SOGGA11 gives Mn2Fe5Ni7 [#123] a density of states within about 0.4 eV of the Fermi level of 1.203 states/eV per atom, a spin polarisation near the Fermi level of -2.00 % and a largest spin moment on one atom of 2.406 μB.
EV93 predicts that a neutral zinc-on-aluminum antisite (Zn_Al) in Mg3ZnAl3Ge2 [#157] (supercell size: 27 atoms) has a density of states within about 0.4 eV of the Fermi level of 0.284 states/eV per atom.
vdW-DF-cx gives VRuRh4 [#10] a density of states within about 0.4 eV of the Fermi level of 1.030 states/eV per atom.
OFR2 gives molybdenum-site bismuth (Bi_Mo) (site 2 of 2) in VMo2TaS8 [#25] (1 in every 4 substituted) (remark: doubtful: the cells may be in different spin or electronic states, so their differences needn't come from the stated change) a density of states within about 0.4 eV of the Fermi level of 0.427 states/eV per atom.
r2SCAN+D3(BJ) gives a neutral carbon vacancy (V_C) (site 1 of 2) in Hf5Ga2C3 [#12] (supercell size: 30 atoms) a density of states within about 0.4 eV of the Fermi level of 0.316 states/eV per atom.
r2SCAN meta-GGA predicts that a neutral silicon vacancy (V_Si) in CaFe2Si2 [#139] (supercell size: 25 atoms) has a density of states within about 0.4 eV of the Fermi level of 0.526 states/eV per atom, a spin polarisation near the Fermi level of 1.04 %, a net spin moment of the cell of 22.41 μB and a largest spin moment on one atom of 2.616 μB.
DFT (PBEsol) predicts that Ta4Nb3VW4Mo4 [#38] has a density of states within about 0.4 eV of the Fermi level of 0.711 states/eV per atom and an energy of mixing from TaNbWMo and TaVWMo in the Cmmm structure of 6.614 meV/atom.
HSE06 hybrid DFT gives FeNiSnO4 [Imma] a density of states within about 0.4 eV of the Fermi level of 0.002 states/eV per atom and a largest spin moment on one atom of 3.433 μB.
HSE06 hybrid DFT predicts that nitrogen-site carbon (C_N) in Ti3GaN2 [#194] (1 in every 16 substituted) has a density of states within about 0.4 eV of the Fermi level of 0.377 states/eV per atom.
r2SCAN+D3(BJ) predicts that Zr substituting for Sc (8-fold site) in Sc3Zn2Ga [P-3m1] (1 in 18) has a density of states within about 0.4 eV of the Fermi level of 0.623 states/eV per atom.
DFT (PBEsol) predicts that Ti4NiGe3 [I4/mcm] has a density of states within about 0.4 eV of the Fermi level of 0.975 states/eV per atom, a spin polarisation near the Fermi level of -0.43 %, a shear modulus (Hill average) of 62.78 GPa, a Young's modulus (Hill average) of 165.6 GPa, an elastic constant C11 of 279.6 GPa and an elastic constant C12 of 112.8 GPa.
DFT-LDA predicts that a neutral In-on-Sb antisite (site 1 of 2) in In4Sb3Se [I-42m] (32-atom cell) has a density of states within about 0.4 eV of the Fermi level of 0.204 states/eV per atom.
r2SCAN+SOC gives TaPd3 [#11] a density of states within about 0.4 eV of the Fermi level of 0.408 states/eV per atom.
HISS gives WNi2 [#191] a density of states within about 0.4 eV of the Fermi level of 0.580 states/eV per atom.
r2SCAN meta-GGA gives a neutral Ti vacancy (site 1 of 2) in Ti3CrPt12 [P4/mmm] (32-atom cell) a density of states within about 0.4 eV of the Fermi level of 0.703 states/eV per atom, a spin polarisation near the Fermi level of 23.00 %, a net spin moment of the cell of 6.627 μB and a largest spin moment on one atom of 3.482 μB.
HSEsol predicts that TiWN [I41md] has a density of states within about 0.4 eV of the Fermi level of 0.390 states/eV per atom.
BEEF-vdW predicts that a neutral Au vacancy (site 1 of 2) in Sr2Au3Bi [Fmmm] (36-atom cell) has a density of states within about 0.4 eV of the Fermi level of 0.299 states/eV per atom.
HSE06 hybrid DFT gives a neutral nickel vacancy (V_Ni) in Ni4CuIn [#216] (supercell size: 24 atoms) a density of states within about 0.4 eV of the Fermi level of 0.347 states/eV per atom, a spin polarisation near the Fermi level of -16.73 %, a net spin moment of the cell of 8.902 μB and a largest spin moment on one atom of 0.706 μB.
r2SCAN+D3(BJ)-ATM predicts that a neutral In-on-Al antisite (site 2 of 3) in InAl5 [P4/mmm] (54-atom cell) (remark: doubtful) has a density of states within about 0.4 eV of the Fermi level of 0.362 states/eV per atom.
HSE06 hybrid DFT gives gold-site iridium (Ir_Au) in Nb3Au2 [#139] (10% Ir doping) a density of states within about 0.4 eV of the Fermi level of 0.524 states/eV per atom.
SG4 gives boron-site selenium (Se_B) in YB6 (yttrium hexaboride) [#221] (1 in every 24 substituted) a density of states within about 0.4 eV of the Fermi level of 0.146 states/eV per atom.
DFT-LDA predicts that Cr2NiB2 [#127] has a density of states within about 0.4 eV of the Fermi level of 0.735 states/eV per atom.
HSE06 hybrid DFT gives LaYSbO2 [I4mm] a density of states within about 0.4 eV of the Fermi level of 0.133 states/eV per atom.
optB88-vdW gives chromium-site tungsten (W_Cr) in MoCr4Pt [#216] (1 in every 16 substituted) a density of states within about 0.4 eV of the Fermi level of 0.960 states/eV per atom.
SG4 predicts that zirconium-site hafnium (Hf_Zr) (8-fold site) in Zr5Pb3 [#193] (1 in every 20 substituted) has a density of states within about 0.4 eV of the Fermi level of 0.726 states/eV per atom.
r2SCAN meta-GGA predicts that a neutral aluminum vacancy (V_Al) in Hf2Zr2Al3 [#65] (supercell size: 28 atoms) has a density of states within about 0.4 eV of the Fermi level of 0.590 states/eV per atom.
DFT (PBEsol) predicts that CaMo2O4 [Cmcm] has a density of states within about 0.4 eV of the Fermi level of 0.290 states/eV per atom.
r2SCAN meta-GGA predicts that a neutral aluminum vacancy (Vac_Al) in TiAlV2C4 [#2] (supercell size: 32 atoms) has a density of states within about 0.4 eV of the Fermi level of 0.279 states/eV per atom.
HSE06 hybrid DFT predicts that Sr2Pd4GeBi3 [P-4m2] has a density of states within about 0.4 eV of the Fermi level of 0.411 states/eV per atom.
r2SCAN meta-GGA gives Zr4CuGa [#124] a density of states within about 0.4 eV of the Fermi level of 1.144 states/eV per atom.
HSE06 hybrid DFT predicts that Pd substituting for Si in 1T-SiTe2 [P-3m1] (1 in 9) has a density of states within about 0.4 eV of the Fermi level of 0.226 states/eV per atom.
r2SCAN meta-GGA predicts that PdAg15 [#187] has a density of states within about 0.4 eV of the Fermi level of 0.291 states/eV per atom.